Calculated properties

Pb1 Sr4 Te5 [I4/mmm] by PBEsol => elastic constant C13 9.94 GPa, elastic constant C33 90.97 GPa, elastic constant C44 13.20 GPa, Poisson's ratio (Hill average) 0.256, longitudinal speed of sound in a polycrystal 3.445 km/s, transverse speed of sound in a polycrystal 1.973 km/s
Mo4 Ta1 W3 [Pmmm], +1.5% equibiaxial strain in (100) by PBEsol (remark: without LO-TO splitting) => highest zone-center phonon frequency 251 cm⁻¹